Computed values

At the PET-OMAD-S (machine-learned potential) level, WVSi2C4 in P3m1, No. 156 (keeping the HfWSi2C4 lattice) shows a lowest ω_opt(Γ) (< 0 if imaginary) of 93.66 1/cm.
According to DFT-PBEsol, rubidium orthoarsenate (Rb3AsO4) in P6_3, No. 173 (remark: without LO-TO splitting) has a maximum zone-center phonon frequency (no LO-TO splitting) of 774 1/cm.
According to DFT-HSE06, Sc2B3C in Imm2, No. 44 has a volume per atom of 9 A^3/atom.
According to DFT-r2SCAN, Nb2GaP (niobium gallium phosphide) in R-3m, No. 166 has a volume per atom of 17 A^3/atom.
At the MGGAC level, MnFr2I5Cl in I4mm, No. 107 shows a maximum local spin moment of 3.679 Bohr magnetons.
At the DFT-PBEsol level, WV3C4 in Pmm2 shows a Debye temperature from elastic constants of 704.4 K.
At the DFT-r2SCAN level, GeCSi6 in Pm, No. 6 shows a density ρ of 2.976 g cm⁻³, an average nearest-neighbor distance of 2.152 Å, an a-axis lattice constant of 6.069 Å, a b of 3.639 Å, a c-axis lattice parameter of 6.396 Å and a lattice angle β of the conventional cell of 90.46 °.
At the r2SCAN+rVV10 level, SrHg2Ga2 intermetallic in I4/mmm, No. 139 shows a N(E) within ~0.2 eV of EF of 0.344 states/eV per atom.